We ran rev-vdW-DF2//r2SCAN+rVV10 on the reaction [C4H9S]* + Ru(EtCp)2 → EtCp* + [C4H9S]Ru(EtCp) (Ru(EtCp)2 = bis(ethylcyclopentadienyl)ruthenium) at a full inhibitor layer of butanethiol (bound by BuSH → C4H9S* + ½ H2; 6.1 per nm²) on clean W(110) (1.48 nm² cell) (remark: not checked against measurements; an inhibitor lifts off the surface, over an unknown barrier; from a constrained structure, not a true saddle; its electronic state is in doubt) and found that its transition-state level, with the zero of energy at the separated reactants is 8.00 eV and its activation barrier from the adsorbed state is 8.40 eV.

When the reaction [C2H5S]* + Ru(EtCp)2 → EtCp* + [C2H5S]Ru(EtCp) (Ru(EtCp)2 = bis(ethylcyclopentadienyl)ruthenium) at a full inhibitor layer of diethyl sulfide (bound by Et2S → C2H5S* + C2H5*; 2.2 per nm²) on bare TiN(100) (1.78 nm² cell) is calculated with optB88-vdW//r2SCAN+rVV10 (remark: not checked against measurements; an unconfirmed saddle), the transition-state level, with the zero of energy at the separated reactants is 0.51 eV and the activation barrier from the adsorbed state is 1.58 eV.

When the reaction HfCp(NMe2)3 → Hf(C5H5)(NMe2)2* + NMe2* (HfCp(NMe2)3 = (cyclopentadienyl)tris(dimethylamido)hafnium) at a full inhibitor layer of 1-octanethiol (bound by OctSH → C8H17S* + ½ H2; 5.7 per nm²), less one molecule per cell, on bare Ru(0001) (1.57 nm² cell) is calculated with rev-vdW-DF2//r2SCAN+rVV10 (remark: not checked against measurements; from a constrained structure, not a true saddle; the inhibitors move aside, over an unknown barrier; the reference layer relaxed to a lower form), the transition-state level, with the zero of energy at the separated reactants is 5.55 eV, the activation barrier from the adsorbed state is 6.08 eV and the E$_{TS}$(inhibited) − E$_{TS}$(uninhibited), each at its best site is 7.32 eV.

When the reaction HfCl4 → HfCl3* + Cl* at a full inhibitor layer of methanethiol (bound by MeSH + OH* → CH3S* + H2O; 3.3 per nm²) on a-HfO$_{2}$ (6.7 OH/nm²) (1.19 nm² cell) is calculated with ωB97M-V//r2SCAN+rVV10 (remark: not checked against measurements; from a constrained structure, not a true saddle; one patch of a glass that a learned potential made; the constraint may raise the top), the transition-state level, with the zero of energy at the separated reactants is -1.09 eV, the activation barrier from the adsorbed state is 0.68 eV and the E$_{TS}$(inhibited) − E$_{TS}$(uninhibited), each at its best site is 1.46 eV.